hydroxylated (101) face of α-cristobalite SiO₂ with 4.9 OH nm⁻² present as single silanols, loss peak (mostly the O-H stretch of OH bonded to Si) in the infrared difference spectrum (after less before, reacting groups only, field normal to the surface, 20 cm-1 line width) of the step O-SiMe3* + MoO2Cl2 → O-MoO2Cl* + SiMe3Cl (earlier: SiMe3(NMe2) binds at O-H and loses NMe2 as HNMe2), cell area 1.6 nm² / r²SCAN+rVV10 (remark: not checked against measurements; the product may have lower forms) / IR int. loss (normalized per cell, height-matched single line) 30 km/mol
β-Si3N4(0001) with 6.0 NH2 and 6.0 NH per nm², loss peak (mostly the scissor of NH2 bonded to Si) in the infrared difference spectrum (after less before, reacting groups only, field normal to the surface, 20 cm-1 line width) of the step N-H* + Mo(NtBu)2(NMe2)2 → N-Mo(NtBu)2(NMe2)* + HNMe2, 1.5 nm² cell / r²SCAN+rVV10 (remark: not checked against measurements; the product may have lower forms) / IR int. loss (normalized per cell, height-matched single line) 57 km/mol
clean Mo(110), loss peak (mostly the antisymmetric stretch of H bonded to Mo and Si) in the infrared difference spectrum (after less before, reacting groups only, field normal to the surface, 20 cm-1 line width) of the step Cl* + SiH3* → SiH3Cl (earlier: SiH3Cl dissociates at its bond to Cl), cell area 1.1 nm² / r²SCAN+rVV10 (remark: not checked against measurements; the product may have lower forms) / IR int. loss (normalized per cell, height-matched single line) 1.2 km/mol
a-InGaZnO₄ surface at a coverage of 6.9 OH/nm², loss peak (mostly the symmetric C-H stretch of CH2 bonded to C and Zn) in the infrared difference spectrum (after less before, reacting groups only, field normal to the surface, 20 cm-1 line width) of the step O-H* + O-ZnEt* → (O)2Zn* + C2H6 (earlier: ZnEt2 binds at O-H and loses Et as C2H6), cell area 1.2 nm² / r²SCAN+rVV10 (remark: not checked against measurements; one small patch, and a learned potential made the glass; the product may have lower forms) / IR int. loss (normalized per cell, height-matched single line) 11 km/mol